DFT results

PBE gives the (0 0 1) face of KNaSe (Pnma, #62) (slab thickness = 8.8 Å) a mean nearest-neighbour (NN) spacing of 2.970 Å, a height difference between the highest and lowest nuclei in the film of 7.579 Å and a shortest interatomic distance d_min of 2.822 Å.
LDA gives the (0 1 0) face of ordered NiGe0.5Si0.5 (Pmc2_1, #26) (slab thickness = 11.5 Å) an electron work function of 4.68 eV.
PET-OMat-S (machine-learned potential) gives the (11-20) face of GaBN2 (P3m1, #156) (slab thickness = 5.7 Å) a specific surface energy of -0.02 J/m^2.
rev-vdW-DF2 predicts that a 2D sheet of ordered Sn0.75Ge0.25S2 (P2/m, #10) (1-layer-thick film) has an E_vac − E_CBM of 5.62 eV.
PBEsol gives Cu3AlIn2O6 (C2/m, #12) a bulk modulus of 149 GPa.
r2SCAN+D4 gives the (11-20) surface of anti-CdCl2-type Cs2O (R-3m) (10.3 Å film) an ionisation energy of 2.16 eV.
PBE predicts that a neutral O-site vacancy (next to 2 Si) in TiSiO4 (P-6m2, #187) (36-atom supercell) has an average nearest-neighbor outward relaxation at the defect site of -0.362 Å and a displacement d_max of the most displaced host atom of 0.362 Å.
LDA gives the (010) surface of HfZrH4 (C2/m) (7.0 Å film) (remark: doubtful: it includes the strain energy of another functional's geometry) a specific surface energy of 2.11 J/m^2.